Simulation summary

formula & symmetry & method & remark & enthalpy of mixing ΔH_mix from the R3 end members Na2InSbI6 and Na2InSbBr6 [meV atom⁻¹] \\
\hline
triclinic Na2InSbIBr5 & P1 & MS2 & doubtful: it includes the strain energy of another functional's geometry & 5.652 \\